First-principles data

## Pd at the Σ3 (112)[1-10] symmetric tilt grain boundary in bcc Mo, one solute atom per 0.73 nm²
r2SCAN results
remark: not checked against measurements
E(solute at its most stable site on either fracture surface) − E(solute on a substitutional site in bulk Mo): -1.63 eV

## P at the coincidence interface of Mo(110) with N-terminated TiN(111), one solute atom per 0.98 nm², matched at 14:13 surface cells, rotated by 0.8°, TiN strained by 0.2% and -2.7%
r2SCAN results
remark: not checked against measurements; an idealized interface, with no sites tried inside the TiN; the fracture surfaces are metastable
ΔE_seg (free surface) for a solute moving from a bulk Mo substitutional site onto the Mo fracture surface, negative if bound: -2.48 eV